Relaxed structures from a DFT study of Sn substituting for Au at the Σ9 (221)[1-10] symmetric tilt grain boundary in fcc Au; one Sn atom per 0.51 nm² of boundary, pulled along its normal at 0 K with the lateral lattice held, 76-site bicrystal 5.8 Å across at its narrowest with boundaries 13 Å apart

They can include metastable forms, forms that only their symmetry keeps from distorting, and reference structures, such as a clean host or a free molecule. Many lattices were held, and may come from another functional. Learned potentials proposed many of the starting structures, and made any amorphous part.

A periodic cell (74 Au and 2 Sn atoms), relaxed in PBEsol with the lattice held, which leaves a tensile stress of 10.3 GPa along z:
76
Lattice="5.7728 0 0 2.8864 8.6592 0 0 0 29.7213" pbc="T T T"
Sn 5.091 1.869 0.828
Au 3.632 4.312 1.544
Au 6.53 4.333 1.554
Au 7.971 6.779 2.036
Au 5.077 6.761 2.075
Au 0.745 0.41 3.055
Au 3.639 0.406 3.063
Au 2.184 2.854 3.729
Au 5.069 2.868 3.81
Au 3.613 5.359 4.389
Au 6.511 5.358 4.392
Au 5.062 7.754 5.23
Au 7.949 7.73 5.279
Au 3.605 1.55 5.994
Au 0.731 1.552 5.994
Au 2.162 4.053 6.627
Au 5.049 4.054 6.622
Au 3.615 6.487 7.437
Au 6.482 6.484 7.433
Au 2.161 0.27 8.218
Au 5.048 0.273 8.215
Au 3.604 2.774 8.847
Au 6.479 2.772 8.849
Au 2.148 5.241 9.593
Au 5.035 5.219 9.642
Au 3.586 7.624 10.449
Au 6.484 7.623 10.451
Au 2.142 1.452 11.03
Au 5.026 1.468 11.113
Au 3.572 3.904 11.807
Au 6.464 3.901 11.811
Au 2.126 6.202 12.807
Au 5.019 6.219 12.771
Au 3.578 0.005 13.295
Au 3.567 8.649 13.288
Sn 2.126 2.448 14.031
Au 5.04 1.884 14.845
Au 3.594 6.577 15.398
Au 6.466 6.578 15.397
Au 2.141 4.209 16.366
Au 5.026 4.237 16.451
Au 0.7 1.893 17.33
Au 3.581 1.891 17.322
Au 5.026 8.076 17.636
Au 7.912 8.071 17.611
Au 3.582 5.717 18.485
Au 6.481 5.719 18.487
Au 2.153 3.336 19.487
Au 5.038 3.362 19.521
Au 0.72 0.793 20.02
Au 3.602 0.792 20.018
Au 5.046 6.992 20.704
Au 7.933 7.001 20.679
Au 3.591 4.656 21.698
Au 6.491 4.655 21.698
Au 2.159 2.168 22.281
Au 5.045 2.158 22.264
Au 3.599 8.333 22.858
Au 6.499 8.332 22.857
Au 2.155 5.989 23.881
Au 5.042 5.998 23.857
Au 3.598 3.536 24.526
Au 6.483 3.535 24.524
Au 2.166 0.962 25.031
Au 5.052 0.99 25.062
Au 3.609 7.267 26.076
Au 6.511 7.269 26.079
Au 5.065 4.909 26.914
Au 2.179 4.917 26.96
Au 3.627 2.434 27.218
Au 6.503 2.43 27.206
Au 2.18 0.094 28.107
Au 5.064 0.122 28.202
Au 3.63 6.411 29.167
Au 6.499 6.413 29.166
Au 2.161 2.481 29.674

A periodic cell (74 Au and 2 Sn atoms), relaxed in PBEsol with the lattice held, which leaves a tensile stress of 7.8 GPa along z:
76
Lattice="5.7728 0 0 2.8864 8.6592 0 0 0 29.9203" pbc="T T T"
Sn 5.59 2.527 0.722
Au 3.812 4.665 1.757
Au 6.705 4.801 1.861
Au 5.137 7.205 2.455
Au 8.053 7.202 2.509
Au 0.785 0.931 3.052
Au 3.683 0.842 3.274
Au 2.249 3.21 3.888
Au 5.117 3.223 3.914
Au 3.664 5.599 4.624
Au 6.546 5.596 4.656
Au 5.071 7.993 5.308
Au 7.979 7.971 5.36
Au 0.736 1.726 6.027
Au 3.626 1.723 6.067
Au 2.172 4.104 6.784
Au 5.062 4.108 6.794
Au 3.613 6.497 7.469
Au 6.488 6.5 7.479
Au 2.152 0.231 8.154
Au 5.043 0.234 8.165
Au 3.59 2.616 8.885
Au 6.479 2.612 8.917
Au 2.124 5.024 9.59
Au 5.029 5.001 9.644
Au 3.557 7.401 10.293
Au 6.44 7.398 10.319
Au 2.101 1.115 11.031
Au 4.971 1.13 11.061
Au 3.531 3.493 11.692
Au 6.432 3.418 11.88
Au 2.055 5.808 12.439
Au 4.966 5.795 12.493
Au 3.419 8.212 13.096
Au 6.31 8.325 13.178
Sn 1.698 1.837 14.193
Au 3.544 6.003 14.975
Au 6.441 6.04 14.987
Au 7.853 8.587 15.523
Au 2.131 4.261 16.705
Au 5.017 4.356 16.752
Au 0.734 1.792 17.077
Au 3.615 1.82 17.264
Au 5.037 8.187 18.245
Au 7.93 8.171 18.238
Au 3.584 5.755 18.827
Au 6.482 5.757 18.822
Au 2.153 3.228 19.432
Au 5.051 3.264 19.464
Au 0.716 0.873 20.331
Au 3.605 0.873 20.336
Au 5.043 7.052 21.043
Au 7.934 7.06 21.022
Au 3.596 4.578 21.644
Au 6.496 4.577 21.63
Au 2.156 2.151 22.429
Au 5.046 2.155 22.425
Au 3.593 8.386 23.218
Au 6.492 8.385 23.205
Au 2.155 5.903 23.827
Au 5.045 5.912 23.805
Au 3.597 3.434 24.518
Au 6.487 3.436 24.522
Au 2.151 1.04 25.385
Au 5.049 1.078 25.415
Au 3.607 7.204 26.025
Au 6.504 7.205 26.02
Au 2.158 4.792 26.622
Au 5.05 4.776 26.609
Au 3.585 2.484 27.584
Au 6.467 2.511 27.774
Au 5.073 0.035 28.131
Au 5.074 8.606 28.094
Au 2.239 4.372 29.344
Au 3.652 6.941 29.878
Au 6.551 6.987 29.892

A periodic cell (74 Au and 2 Sn atoms), relaxed in RPBE with the lattice held, which leaves a compressive stress of 1.0 GPa along z:
76
Lattice="5.9373 0 0 2.9687 8.906 0 0 0 27.293" pbc="T T T"
Sn 5.214 2.32 0.608
Au 2.239 2.352 0.593
Au 3.749 4.754 1.309
Au 6.692 4.754 1.312
Au 8.185 7.237 1.869
Au 5.216 7.255 1.854
Au 0.763 0.729 2.575
Au 3.732 0.73 2.568
Au 2.245 3.216 3.384
Au 5.215 3.243 3.439
Au 3.722 5.735 4.069
Au 6.699 5.734 4.07
Au 5.209 8.179 4.688
Au 8.175 8.184 4.704
Au 0.748 1.724 5.438
Au 3.717 1.726 5.434
Au 2.229 4.209 6.143
Au 5.195 4.226 6.175
Au 3.705 6.68 6.824
Au 6.681 6.678 6.823
Au 2.223 0.227 7.473
Au 5.19 0.242 7.506
Au 3.701 2.727 8.214
Au 6.669 2.728 8.21
Au 2.21 5.174 8.944
Au 5.177 5.179 8.959
Au 3.689 7.624 9.577
Au 6.664 7.624 9.578
Au 2.203 1.208 10.208
Au 5.173 1.234 10.263
Au 3.683 3.72 11.078
Au 6.652 3.723 11.074
Au 2.199 6.12 11.777
Au 5.167 6.102 11.792
Au 3.69 8.601 12.337
Au 6.632 8.602 12.339
Sn 2.199 2.129 13.039
Au 5.173 2.098 13.053
Au 3.693 6.572 14.268
Au 6.667 6.568 14.267
Au 2.209 4.164 14.994
Au 5.175 4.163 14.964
Au 0.71 1.677 15.576
Au 3.704 1.681 15.577
Au 5.177 8.18 16.204
Au 8.143 8.167 16.21
Au 3.7 5.701 17.04
Au 6.662 5.701 17.039
Au 5.184 3.201 17.731
Au 2.215 3.194 17.751
Au 0.733 0.718 18.356
Au 3.701 0.716 18.354
Au 5.189 7.179 19.08
Au 8.159 7.176 19.078
Au 3.705 4.7 19.8
Au 6.674 4.699 19.799
Au 2.223 2.221 20.481
Au 5.19 2.222 20.458
Au 3.708 8.649 21.141
Au 6.677 8.65 21.14
Au 2.224 6.174 21.863
Au 5.193 6.17 21.861
Au 3.713 3.727 22.586
Au 6.68 3.726 22.584
Au 2.23 1.243 23.209
Au 5.199 1.249 23.188
Au 3.721 7.649 23.902
Au 6.683 7.65 23.901
Au 2.239 5.184 24.73
Au 5.205 5.171 24.737
Au 3.709 2.762 25.362
Au 6.705 2.767 25.362
Au 5.208 0.281 25.946
Au 2.241 0.283 25.977
Au 3.718 6.785 26.673
Au 6.691 6.78 26.671

A periodic cell (74 Au and 2 Sn atoms), relaxed in RPBE with the lattice held, which leaves a tensile stress of 2.4 GPa along z:
76
Lattice="5.9373 0 0 2.9687 8.906 0 0 0 28.1118" pbc="T T T"
Au 2.23 2.34 0.581
Sn 5.203 2.283 0.616
Au 3.742 4.75 1.393
Au 6.678 4.752 1.394
Au 5.207 7.248 1.914
Au 8.178 7.228 1.933
Au 0.755 0.727 2.676
Au 3.724 0.729 2.671
Au 2.236 3.198 3.478
Au 5.205 3.229 3.565
Au 3.71 5.717 4.22
Au 6.689 5.717 4.218
Au 5.2 8.169 4.834
Au 8.165 8.173 4.851
Au 0.742 1.719 5.605
Au 3.706 1.719 5.601
Au 2.222 4.198 6.33
Au 5.19 4.216 6.367
Au 3.699 6.679 7.03
Au 6.676 6.676 7.026
Au 2.216 0.233 7.689
Au 5.184 0.251 7.725
Au 3.699 2.728 8.455
Au 6.663 2.729 8.451
Au 2.209 5.182 9.203
Au 5.176 5.185 9.222
Au 3.686 7.638 9.838
Au 6.664 7.638 9.836
Au 2.202 1.22 10.491
Au 5.17 1.251 10.579
Au 3.682 3.72 11.384
Au 6.651 3.721 11.381
Au 2.199 6.127 12.121
Au 5.169 6.106 12.142
Au 3.698 8.603 12.664
Au 6.633 8.605 12.664
Sn 2.205 2.165 13.439
Au 5.178 2.108 13.476
Au 3.702 6.584 14.679
Au 6.671 6.581 14.677
Au 2.216 4.171 15.502
Au 5.183 4.165 15.463
Au 0.719 1.693 16.077
Au 3.713 1.698 16.081
Au 5.186 8.184 16.702
Au 8.151 8.169 16.704
Au 3.709 5.724 17.55
Au 6.668 5.725 17.549
Au 2.225 3.216 18.316
Au 5.194 3.223 18.301
Au 0.741 0.725 18.913
Au 3.71 0.723 18.914
Au 8.163 7.179 19.648
Au 5.193 7.182 19.657
Au 3.708 4.712 20.404
Au 6.679 4.711 20.403
Au 2.226 2.226 21.094
Au 5.193 2.22 21.074
Au 3.707 8.64 21.765
Au 6.68 8.64 21.764
Au 2.222 6.173 22.52
Au 5.192 6.17 22.511
Au 3.708 3.723 23.254
Au 6.677 3.721 23.255
Au 2.224 1.224 23.867
Au 5.194 1.23 23.852
Au 3.718 7.627 24.618
Au 6.676 7.628 24.618
Au 2.234 5.183 25.463
Au 5.2 5.168 25.466
Au 3.703 2.749 26.087
Au 6.697 2.755 26.092
Au 2.232 0.282 26.704
Au 5.201 0.277 26.666
Au 3.71 6.773 27.49
Au 6.681 6.769 27.488

A periodic cell (74 Au and 2 Sn atoms), relaxed in RPBE with the lattice held, which leaves a tensile stress of 4.6 GPa along z:
76
Lattice="5.9373 0 0 2.9687 8.906 0 0 0 28.9306" pbc="T T T"
Sn 5.201 2.209 0.632
Au 2.228 2.284 0.564
Au 3.738 4.696 1.474
Au 6.676 4.698 1.477
Au 5.207 7.193 1.968
Au 8.177 7.177 1.988
Au 0.756 0.675 2.768
Au 3.726 0.675 2.766
Au 2.235 3.138 3.576
Au 5.204 3.171 3.689
Au 3.706 5.657 4.369
Au 6.689 5.658 4.366
Au 5.198 8.124 4.975
Au 8.166 8.125 4.994
Au 0.746 1.687 5.769
Au 3.704 1.687 5.764
Au 2.223 4.174 6.526
Au 5.192 4.194 6.553
Au 3.702 6.674 7.232
Au 6.678 6.671 7.227
Au 2.219 0.245 7.906
Au 5.186 0.264 7.935
Au 3.706 2.751 8.695
Au 6.665 2.752 8.689
Au 2.214 5.221 9.462
Au 5.181 5.221 9.482
Au 3.692 7.686 10.094
Au 6.674 7.687 10.091
Au 2.209 1.27 10.769
Au 5.179 1.303 10.882
Au 3.688 3.767 11.692
Au 6.657 3.768 11.689
Au 2.206 6.174 12.469
Au 5.176 6.157 12.492
Au 3.708 8.653 12.982
Au 6.646 8.656 12.986
Sn 2.217 2.236 13.827
Au 5.192 2.162 13.896
Au 3.71 6.637 15.079
Au 6.677 6.633 15.076
Au 2.222 4.218 15.993
Au 5.19 4.21 15.96
Au 0.725 1.748 16.577
Au 3.719 1.755 16.584
Au 5.19 8.229 17.187
Au 8.155 8.211 17.191
Au 3.714 5.78 18.058
Au 6.671 5.782 18.057
Au 2.229 3.271 18.877
Au 5.2 3.279 18.875
Au 0.745 0.759 19.465
Au 3.713 0.757 19.465
Au 5.195 7.2 20.226
Au 8.166 7.197 20.212
Au 3.707 4.732 21.016
Au 6.681 4.731 21.014
Au 2.226 2.228 21.701
Au 5.193 2.22 21.691
Au 3.705 8.623 22.378
Au 6.68 8.625 22.376
Au 2.221 6.157 23.181
Au 5.192 6.155 23.166
Au 3.706 3.691 23.926
Au 6.674 3.689 23.928
Au 2.219 1.17 24.518
Au 5.189 1.176 24.516
Au 3.714 7.573 25.335
Au 6.671 7.574 25.334
Au 2.231 5.142 26.199
Au 5.197 5.125 26.204
Au 3.699 2.692 26.805
Au 6.692 2.699 26.817
Au 2.226 0.237 27.433
Au 5.194 0.228 27.399
Au 3.708 6.719 28.313
Au 6.676 6.714 28.312

A periodic cell (74 Au and 2 Sn atoms), relaxed in RPBE with the lattice held, which leaves a tensile stress of 5.7 GPa along z:
76
Lattice="5.9373 0 0 2.9687 8.906 0 0 0 29.7494" pbc="T T T"
Au 2.224 2.303 0.383
Sn 5.204 2.042 0.738
Au 3.748 4.565 1.535
Au 6.697 4.578 1.543
Au 5.221 7.058 2.034
Au 8.195 7.068 2.005
Au 0.773 0.527 2.916
Au 3.742 0.522 2.93
Au 2.244 3.004 3.662
Au 5.212 3.045 3.796
Au 3.708 5.544 4.485
Au 6.7 5.544 4.487
Au 5.203 8.025 5.15
Au 8.172 8.009 5.207
Au 0.754 1.629 5.94
Au 3.702 1.63 5.935
Au 2.225 4.147 6.709
Au 5.194 4.159 6.708
Au 3.716 6.681 7.437
Au 6.667 6.673 7.431
Au 2.219 0.291 8.159
Au 5.187 0.302 8.158
Au 3.709 2.821 8.931
Au 6.658 2.821 8.926
Au 2.21 5.346 9.661
Au 5.179 5.331 9.718
Au 3.684 7.811 10.378
Au 6.675 7.811 10.38
Au 2.199 1.403 11.068
Au 5.166 1.444 11.203
Au 3.672 3.925 11.938
Au 6.641 3.919 11.948
Au 5.161 6.299 12.825
Au 2.187 6.283 12.864
Au 3.682 8.778 13.32
Au 6.634 8.788 13.33
Sn 2.204 2.406 14.128
Au 5.182 2.149 14.478
Au 3.705 6.724 15.473
Au 6.666 6.723 15.475
Au 2.217 4.288 16.43
Au 5.183 4.294 16.446
Au 0.725 1.859 17.151
Au 3.71 1.864 17.168
Au 5.184 8.305 17.662
Au 8.151 8.29 17.688
Au 3.706 5.863 18.534
Au 6.665 5.866 18.534
Au 2.223 3.377 19.445
Au 5.194 3.393 19.477
Au 0.744 0.819 20.021
Au 3.711 0.817 20.028
Au 8.163 7.218 20.745
Au 5.191 7.216 20.772
Au 3.695 4.766 21.663
Au 6.682 4.764 21.659
Au 2.22 2.225 22.302
Au 5.189 2.224 22.309
Au 3.699 8.591 22.954
Au 6.683 8.591 22.95
Au 5.188 6.14 23.841
Au 2.215 6.139 23.867
Au 3.703 3.632 24.584
Au 6.67 3.63 24.589
Au 2.219 1.054 25.136
Au 5.191 1.073 25.167
Au 3.713 7.488 26.08
Au 6.675 7.491 26.08
Au 5.198 5.048 26.948
Au 2.231 5.064 26.924
Au 3.704 2.584 27.445
Au 6.69 2.59 27.459
Au 2.229 0.154 28.166
Au 5.196 0.162 28.185
Au 3.714 6.63 29.138
Au 6.678 6.63 29.14

A periodic cell (74 Au and 2 Sn atoms), relaxed in RPBE with the lattice held, which leaves a tensile stress of 4.6 GPa along z:
76
Lattice="5.9373 0 0 2.9687 8.906 0 0 0 30.5682" pbc="T T T"
Sn 1.056 2.105 0.228
Au 5.256 7.248 1.419
Au 8.213 7.244 1.399
Au 6.702 4.723 2.156
Au 3.733 4.831 2.222
Au 0.796 0.519 2.668
Au 3.805 0.02 3.263
Au 2.278 2.784 3.789
Au 5.212 2.815 3.787
Au 3.748 5.06 5.112
Au 6.708 5.071 5.09
Au 5.228 7.6 5.475
Au 8.208 7.595 5.483
Au 0.758 1.234 5.82
Au 3.733 1.291 5.899
Au 2.242 3.538 7.209
Au 5.223 3.535 7.221
Au 3.716 6.328 7.746
Au 6.684 6.272 7.758
Au 2.224 0.128 8.178
Au 5.199 0.139 8.198
Au 3.717 2.385 9.494
Au 6.688 2.387 9.502
Au 2.202 5.014 9.986
Au 5.189 5.012 9.983
Au 3.701 7.559 10.396
Au 6.663 7.574 10.4
Au 2.22 0.924 11.647
Au 5.174 0.94 11.648
Au 6.674 3.542 12.208
Au 3.681 3.65 12.167
Au 3.664 7.928 13.326
Au 6.66 7.935 13.354
Au 5.098 5.461 13.964
Au 2.18 5.299 14.083
Sn 6.202 2.958 14.969
Au 5.262 0.359 15.586
Au 3.659 6.751 16.2
Au 6.605 6.862 16.169
Au 2.129 4.237 16.966
Au 5.061 4.405 17.174
Au 0.676 1.875 17.814
Au 3.648 1.894 17.81
Au 5.128 8.336 18.332
Au 8.08 8.336 18.4
Au 3.629 5.943 19.221
Au 6.611 5.95 19.217
Au 2.161 3.464 19.952
Au 5.136 3.474 20.036
Au 0.71 0.959 20.656
Au 3.669 0.974 20.693
Au 5.158 7.439 21.417
Au 8.126 7.437 21.378
Au 3.668 4.982 22.139
Au 6.651 4.984 22.138
Au 2.199 2.514 22.837
Au 5.171 2.51 22.867
Au 0.716 0.034 23.564
Au 3.704 0.024 23.572
Au 2.217 6.471 24.333
Au 5.186 6.469 24.297
Au 3.701 4.034 25.052
Au 6.675 4.036 25.066
Au 2.234 1.547 25.678
Au 5.206 1.579 25.745
Au 3.739 7.992 26.46
Au 6.714 8.017 26.475
Au 2.271 5.58 27.318
Au 5.231 5.576 27.282
Au 3.746 3.154 28.001
Au 6.72 3.169 27.971
Au 2.326 0.686 28.634
Au 5.271 0.791 28.706
Au 3.792 7.135 29.414
Au 6.738 7.229 29.406
Au 2.206 4.701 30.2

A periodic cell (74 Au and 2 Sn atoms), relaxed in RPBE with the lattice held, which leaves a tensile stress of 5.7 GPa along z:
76
Lattice="5.9373 0 0 2.9687 8.906 0 0 0 30.1588" pbc="T T T"
Au 2.214 2.585 0.009
Sn 5.257 2.007 0.861
Au 3.749 4.496 1.555
Au 6.721 4.533 1.573
Au 8.206 7.031 2.02
Au 5.226 7.01 2.082
Au 3.746 0.449 3.085
Au 0.768 0.456 3.069
Au 2.245 2.958 3.774
Au 5.21 2.976 3.866
Au 3.708 5.51 4.494
Au 6.697 5.506 4.501
Au 8.174 7.948 5.345
Au 5.204 7.974 5.272
Au 0.753 1.599 6.061
Au 3.704 1.597 6.062
Au 5.192 4.153 6.749
Au 2.223 4.155 6.766
Au 3.724 6.679 7.54
Au 6.657 6.671 7.532
Au 2.222 0.291 8.314
Au 5.19 0.288 8.3
Au 3.71 2.847 9.002
Au 6.661 2.845 9.003
Au 2.208 5.399 9.724
Au 5.177 5.373 9.797
Au 3.686 7.844 10.563
Au 6.674 7.839 10.573
Au 2.204 1.468 11.199
Au 5.17 1.488 11.289
Au 3.667 3.994 11.984
Au 6.645 3.989 12.001
Au 2.177 6.323 13.045
Au 5.157 6.345 12.98
Au 3.662 8.821 13.493
Au 6.634 8.856 13.509
Sn 2.16 2.44 14.207
Au 5.197 1.866 15.053
Au 3.695 6.654 15.653
Au 6.643 6.664 15.657
Au 2.205 4.221 16.594
Au 5.17 4.255 16.722
Au 0.725 1.867 17.59
Au 3.679 1.86 17.569
Au 5.169 8.26 17.913
Au 8.136 8.258 17.927
Au 3.684 5.843 18.756
Au 6.666 5.844 18.759
Au 2.218 3.401 19.771
Au 5.185 3.436 19.814
Au 0.745 0.807 20.354
Au 3.707 0.808 20.352
Au 5.192 7.184 21.032
Au 8.162 7.193 20.989
Au 3.691 4.786 22.008
Au 6.684 4.785 22.008
Au 2.222 2.233 22.62
Au 5.191 2.228 22.609
Au 3.698 8.58 23.214
Au 6.691 8.579 23.213
Au 2.221 6.17 24.233
Au 5.191 6.181 24.189
Au 3.708 3.651 24.875
Au 6.671 3.651 24.874
Au 2.229 1.017 25.409
Au 5.195 1.052 25.454
Au 3.713 7.513 26.466
Au 6.696 7.514 26.467
Au 2.244 5.099 27.297
Au 5.21 5.096 27.308
Au 6.686 2.583 27.633
Au 3.732 2.589 27.654
Au 2.243 0.193 28.501
Au 5.208 0.228 28.632
Au 3.74 6.69 29.566
Au 6.687 6.699 29.57

A periodic cell (76 Au atoms), relaxed in r2SCAN with the lattice held, which leaves a tensile stress of 0.4 GPa along z:
76
Lattice="5.8364 0 0 2.9182 8.7546 0 0 0 26.8292" pbc="T T T"
Au 2.18 2.325 0.619
Au 5.099 2.326 0.619
Au 3.644 4.701 1.277
Au 6.563 4.702 1.277
Au 5.096 7.151 1.826
Au 8.014 7.152 1.825
Au 0.72 0.746 2.513
Au 3.638 0.746 2.514
Au 2.18 3.187 3.331
Au 5.098 3.187 3.331
Au 3.639 5.645 3.992
Au 6.557 5.645 3.992
Au 5.096 8.062 4.609
Au 8.014 8.062 4.609
Au 0.719 1.707 5.34
Au 3.638 1.706 5.34
Au 2.181 4.148 6.046
Au 5.098 4.148 6.046
Au 3.642 6.569 6.71
Au 6.56 6.569 6.71
Au 2.184 0.235 7.374
Au 5.103 0.235 7.374
Au 3.645 2.676 8.08
Au 6.563 2.676 8.08
Au 2.187 5.076 8.81
Au 5.106 5.076 8.811
Au 3.646 7.492 9.428
Au 6.564 7.493 9.428
Au 2.188 1.195 10.089
Au 5.105 1.195 10.089
Au 3.649 3.636 10.906
Au 6.568 3.636 10.905
Au 2.192 5.985 11.593
Au 5.11 5.984 11.595
Au 3.643 8.433 12.144
Au 6.561 8.433 12.144
Au 2.19 2.054 12.799
Au 5.11 2.055 12.8
Au 3.654 6.429 14.033
Au 6.572 6.43 14.034
Au 2.19 4.054 14.691
Au 5.109 4.054 14.691
Au 0.737 1.604 15.239
Au 3.655 1.604 15.239
Au 5.115 8.01 15.927
Au 8.033 8.01 15.928
Au 3.655 5.569 16.745
Au 6.572 5.568 16.745
Au 2.194 3.111 17.406
Au 5.112 3.11 17.406
Au 0.737 0.693 18.022
Au 3.655 0.694 18.022
Au 5.113 7.049 18.753
Au 8.031 7.048 18.754
Au 3.653 4.608 19.459
Au 6.57 4.608 19.46
Au 2.192 2.187 20.123
Au 5.111 2.187 20.123
Au 3.649 8.521 20.788
Au 6.567 8.52 20.787
Au 2.189 6.08 21.494
Au 5.107 6.081 21.494
Au 3.647 3.68 22.224
Au 6.565 3.68 22.225
Au 2.188 1.265 22.841
Au 5.106 1.264 22.841
Au 3.647 7.561 23.503
Au 6.564 7.561 23.502
Au 2.183 5.12 24.32
Au 5.101 5.12 24.32
Au 3.641 2.772 25.007
Au 6.559 2.772 25.008
Au 2.188 0.323 25.557
Au 5.107 0.323 25.557
Au 3.64 6.702 26.215
Au 6.559 6.702 26.214

A periodic cell (76 Au atoms), relaxed in r2SCAN with the lattice held, which leaves a tensile stress of 4.4 GPa along z:
76
Lattice="5.8364 0 0 2.9182 8.7546 0 0 0 27.634" pbc="T T T"
Au 2.209 2.292 0.619
Au 5.128 2.292 0.619
Au 3.677 4.684 1.359
Au 6.595 4.684 1.358
Au 5.126 7.129 1.879
Au 8.044 7.13 1.878
Au 0.745 0.73 2.6
Au 3.663 0.731 2.6
Au 2.201 3.157 3.424
Au 5.119 3.157 3.424
Au 3.658 5.613 4.139
Au 6.576 5.613 4.138
Au 5.112 8.042 4.741
Au 8.031 8.042 4.741
Au 0.733 1.696 5.501
Au 3.651 1.696 5.501
Au 2.189 4.131 6.236
Au 5.107 4.131 6.237
Au 3.647 6.563 6.91
Au 6.565 6.563 6.909
Au 2.188 0.24 7.584
Au 5.106 0.24 7.584
Au 3.643 2.675 8.319
Au 6.562 2.675 8.319
Au 2.182 5.085 9.078
Au 5.1 5.085 9.079
Au 3.637 7.513 9.682
Au 6.555 7.513 9.681
Au 2.174 1.216 10.397
Au 5.093 1.216 10.397
Au 3.63 3.642 11.22
Au 6.548 3.642 11.22
Au 2.166 5.998 11.941
Au 5.084 5.998 11.941
Au 3.616 8.443 12.462
Au 6.534 8.443 12.461
Au 2.166 2.08 13.201
Au 5.084 2.08 13.201
Au 3.625 6.46 14.437
Au 6.542 6.46 14.437
Au 2.157 4.067 15.173
Au 5.075 4.068 15.173
Au 0.707 1.621 15.696
Au 3.625 1.623 15.698
Au 5.089 8.02 16.418
Au 8.007 8.02 16.418
Au 3.632 5.593 17.24
Au 6.551 5.594 17.24
Au 2.177 3.137 17.955
Au 5.096 3.137 17.955
Au 0.722 0.709 18.559
Au 3.64 0.708 18.56
Au 5.102 7.054 19.319
Au 8.02 7.053 19.319
Au 3.646 4.619 20.053
Au 6.565 4.618 20.052
Au 2.188 2.187 20.727
Au 5.106 2.187 20.728
Au 3.648 8.51 21.402
Au 6.566 8.51 21.401
Au 2.192 6.075 22.136
Au 5.11 6.075 22.136
Au 3.654 3.665 22.895
Au 6.572 3.665 22.895
Au 2.199 1.237 23.5
Au 5.117 1.237 23.5
Au 3.661 7.534 24.214
Au 6.579 7.534 24.214
Au 2.205 5.108 25.037
Au 5.123 5.107 25.037
Au 3.668 2.751 25.757
Au 6.586 2.752 25.758
Au 2.219 0.306 26.28
Au 5.138 0.306 26.28
Au 3.669 6.668 27.017
Au 6.588 6.668 27.017

A periodic cell (76 Au atoms), relaxed in r2SCAN with the lattice held, which leaves a tensile stress of 7.0 GPa along z:
76
Lattice="5.8364 0 0 2.9182 8.7546 0 0 0 28.4389" pbc="T T T"
Au 2.229 2.208 0.611
Au 5.148 2.208 0.611
Au 3.7 4.611 1.435
Au 6.619 4.611 1.436
Au 5.149 7.061 1.926
Au 8.067 7.062 1.923
Au 0.765 0.669 2.667
Au 3.683 0.669 2.667
Au 2.218 3.089 3.512
Au 5.137 3.089 3.512
Au 3.67 5.548 4.285
Au 6.588 5.547 4.285
Au 5.122 7.998 4.866
Au 8.04 7.998 4.866
Au 0.74 1.672 5.649
Au 3.659 1.672 5.649
Au 2.195 4.111 6.434
Au 5.113 4.111 6.434
Au 3.652 6.566 7.111
Au 6.57 6.566 7.111
Au 2.19 0.268 7.783
Au 5.108 0.268 7.784
Au 3.645 2.707 8.57
Au 6.564 2.707 8.57
Au 2.182 5.135 9.356
Au 5.101 5.135 9.356
Au 3.634 7.585 9.934
Au 6.552 7.585 9.933
Au 2.166 1.287 10.707
Au 5.084 1.287 10.706
Au 3.619 3.706 11.553
Au 6.537 3.706 11.552
Au 2.152 6.067 12.3
Au 5.07 6.068 12.298
Au 3.6 8.518 12.782
Au 6.518 8.518 12.783
Au 2.152 2.168 13.608
Au 5.071 2.168 13.608
Au 3.611 6.548 14.833
Au 6.529 6.549 14.833
Au 2.14 4.144 15.655
Au 5.057 4.144 15.655
Au 0.691 1.694 16.143
Au 3.609 1.694 16.143
Au 5.076 8.087 16.888
Au 7.993 8.087 16.888
Au 3.622 5.668 17.732
Au 6.54 5.667 17.732
Au 2.171 3.21 18.505
Au 5.089 3.21 18.505
Au 0.72 0.76 19.085
Au 3.638 0.76 19.086
Au 5.101 7.086 19.87
Au 8.018 7.086 19.869
Au 3.645 4.646 20.654
Au 6.563 4.646 20.654
Au 2.188 2.191 21.33
Au 5.106 2.191 21.329
Au 3.65 8.491 22.006
Au 6.568 8.491 22.006
Au 2.195 6.051 22.79
Au 5.113 6.051 22.79
Au 3.658 3.623 23.574
Au 6.576 3.623 23.574
Au 2.206 1.172 24.155
Au 5.124 1.172 24.155
Au 3.674 7.468 24.927
Au 6.592 7.468 24.927
Au 2.222 5.048 25.772
Au 5.14 5.048 25.773
Au 3.689 2.686 26.517
Au 6.607 2.685 26.514
Au 2.24 0.235 27.004
Au 5.158 0.235 27.003
Au 3.689 6.586 27.829
Au 6.606 6.586 27.829
